Computed values

crystal	space group	functional	remark	magnetic moment [μ_B/atom]
GdICl2	C2/m, no. 12	r²SCAN+rVV10	-	0.00
YIrGe	Pnma, no. 62	r²SCAN	-	0.00
Mg2Zn3SeS4	Cm, no. 8	r²SCAN	-	0.00
AgZn2InTe4	I-42m, no. 121	r²SCAN	-	0.00
LaCu7O12	Im-3, no. 204	HSE	-	0.00
RbUBr6	R-3	r²SCAN+rVV10	-	0.00
Ne63F	Fm-3m, no. 225	rev-vdW-DF2	the magnetic order is undecided	0.02
MnSiO3	C2/c, no. 15	r²SCAN	-	0.00
Nb2Zn17	R-3m, no. 166	r²SCAN	-	0.00
Al2GeS	P-4m2	r²SCAN	-	0.00
6H-perovskite Ba3MgIr2O9	-	r²SCAN	-	0.00
Pd2F5	P-1, no. 2	r²SCAN	-	0.00
ErPtSn	P-62m, no. 189	r²SCAN	4f moments left out	0.00
CrSi23O48	C2	r²SCAN	the magnetic order is undecided	0.03
In3Mo15S19	P2_1/m, no. 11	r²SCAN	the magnetic order is undecided	0.01
Cu16Mg7MnSn8Te32	I-42m, no. 121	r²SCAN+rVV10	the magnetic order is undecided	0.08
Ca4HgSe5	R3m	r²SCAN+rVV10	-	0.00
Mg2AsN3	Cmc21	r²SCAN+rVV10	-	0.00
Hf8Si(CN2)15N2	P1	r²SCANh	-	0.00
LiPa3O8	I4/mmm, no. 139	HSE	-	0.00
Bi2Se3	R-3m	HSE06+D3	-	0.00
Mg5CdS6	P31m, no. 157	r²SCAN+rVV10	-	0.00
YZr2Sn	Cmcm, no. 63	r²SCAN	-	0.00
BiInTe2	R-3m, no. 166	r²SCAN+rVV10	-	0.00